Crystal  System  Method  Remark  Result
a-HfO2 with 6.7 F/nm²  reaction SiMe3(NMe2) → SiMe3* + NMe2* (SiMe3(NMe2) = (dimethylamino)trimethylsilane), A = 1.19 nm² per cell  optB88-vdW//r2SCAN+rVV10  r2SCAN+rVV10 missed its lab check on barriers; a lower path may exist; one patch of a glass that a learned potential made; the slab has a lower form  surface reaction barrier starting from the adsorbed state 1.50 eV; apparent activation energy relative to the separated reactants -0.06 eV
C at the Σ3 (111)[1-10] symmetric tilt grain boundary (coherent twin) in fcc Cu  interstitial, 1.51 solute atoms per nm²  LAK + Landauer transport  the same calculation in r2SCAN missed its lab check on pure metals' clean boundaries; the solute hardly binds there; the solute's site lies off the boundary plane; may not be converged  ΔRA relative to the clean boundary 0.205 fΩ m²; Sharvin-corrected specific resistance 0.232 fΩ m²; mean electron reflectance 20.6 %; area-normalised Landauer conductance, G/A 0.8857 ×10¹⁵ S/m²